{"compound": "LaO₁₄Ta₂Y₅", "space_group": "C2/m", "method": "GGA-PBE", "remark": "doubtful", "CBM effective mass [m0]": 1.94}
{"compound": "AlGaSb₂", "space_group": "Cm", "system": "shear strain of +2.25% between the [100] and [010] directions", "method": "RPBE", "remark": "doubtful", "CBM effective mass [m0]": 0.04}
{"compound": "Al3B2P2As3", "space_group": "R3m", "system": "-3% biaxial strain in the (11-20) plane, other dimensions held", "method": "MACE-MPA-0 (machine-learned potential)", "energy relative to the unstrained structure [meV per atom]": 21.42, "⟨σ∥⟩ (tension positive) [GPa]": -6.488}
{"compound": "In2GaAlN4", "space_group": "I-4", "system": "+3% biaxial strain in the (001) plane", "method": "PBE+D3", "energy relative to the unstrained structure [meV per atom]": 13.17, "⟨σ∥⟩ (tension positive) [GPa]": 5.110}